crystal; system; functional; remark; result
α-cristobalite SiO2(101) with an F coverage of 4.9 nm⁻²; etch step (*O)3SiF + CF3(g) → (*O)2SiF• + *OCF3 (CF3• breaking the Si-O back bond, from the O side), cell area 1.63 nm²; RPBE//r2SCAN+rVV10; "not checked against measurements; other bonds change too"; reaction energy (from the separated reactants to the product) 1.61 eV
H-covered Si(001)-2×1 with unrebonded SB steps; reaction H* + H* → H2(g) (recombinative desorption) at two neighbouring atoms of a step's edge (Ge-H and Ge-H), 4.73 nm² cell; r2SCAN+rVV10; "not checked against measurements; a state with two lone dangling bonds may have a lower, spin-polarized form; its electronic state is in doubt"; reaction energy (to the separated products) 1.74 eV
a-Al2O3 with 7.2 OH/nm²; etch step *Al + *OH + HBr(g) → *Al-Br + H2O(g) (HBr turning OH into H2O), cell area 1.11 nm²; HSE06-D3(BJ)//r2SCAN+rVV10; "not checked against measurements; one patch of a glass that a learned potential made; other bonds change too; the surface is metastable, as it has a lower form"; "reaction energy (from the separated reactants to the separated products) -0.41 eV; reaction energy (from the separated reactants to the adsorbed products, before desorption) -0.85 eV"
PH2_ad → PH_ad + H_ad on RhSi(011) (MnP-type, Si-terminated, axes b < a < c); -; r2SCAN+rVV10//rev-vdW-DF2; not checked against measurements; reaction energy (each species adsorbed separately) -0.15 eV
CH3CH(CH3)NC(CH3)(O)NCH(CH3)CH3* + O* → CH3CH(CH3)NC(CH3)(O)NC(CH3)CH3* + OH* step on the (0001) surface of Co; -; optB88-vdW//rev-vdW-DF2; not checked against measurements; reaction energy (each species adsorbed separately) -0.01 eV
reaction Ni(CH3N(CH2)CH2CH(CH3)O)(dmap)* → Ni(dmap)* + CH3N(CH2)CH2CH(CH3)O* on Ni-terminated δ-Ni2Si(100) (axes b < a < c); dmap: 1-dimethylamino-2-propoxide; optB88-vdW//rev-vdW-DF2; this method puts whole depositions too far uphill; reaction energy (each species adsorbed separately) -0.97 eV
CH3CH2CHC* dissociation to CH3CHCHC* + H* at the (111) surface of nickel; -; r2SCAN+rVV10//rev-vdW-DF2; not checked against measurements; reaction energy (each species adsorbed separately) 0.18 eV
the reaction CH3C(O)CC(CH3)O* → CH3CCC(CH3)O* + O* on Al/Rh-terminated RhAl(110); -; optB88-vdW//rev-vdW-DF2; not checked against measurements; reaction energy (each species adsorbed separately) -0.29 eV
acac ligand loss from Al(CH3CH(CH2)CH3)2(acac)* to give Al(CH3CH(CH2)CH3)2* and acac* on the Al/Ni termination of NiAl(110); acac: acetylacetonate; RPBE//rev-vdW-DF2; this method puts whole depositions too far uphill; reaction energy (each species adsorbed separately) -0.40 eV
bare W(110); "reaction HfCp(NMe2)3 → C11H22HfN3* + H* (by C-H scission; HfCp(NMe2)3 = (cyclopentadienyl)tris(dimethylamido)hafnium) at a full inhibitor layer of iodoethane (bound by EtI → C2H4* + I* + ½ H2; 2.7 per nm²), less one molecule per cell,, 1.48 nm² cell"; optB88-vdW//r2SCAN+rVV10; "not checked against measurements; the inhibitors move aside, over an unknown barrier; the reference layer relaxed to a lower form"; reaction energy (from the separated reactants to the adsorbed products) -1.67 eV
CF3C(O)CC(O)O* dissociation to CF2C(O)CC(O)O* + F* at the (111) surface of copper; -; optB88-vdW//rev-vdW-DF2; not checked against measurements; reaction energy (each species adsorbed separately) 0.64 eV
reaction RuO(EtCp)* → RuO* + (EtCp)* on Ru(10-15); -; RPBE//rev-vdW-DF2; this method puts whole depositions too far uphill; reaction energy (each species adsorbed separately) -0.63 eV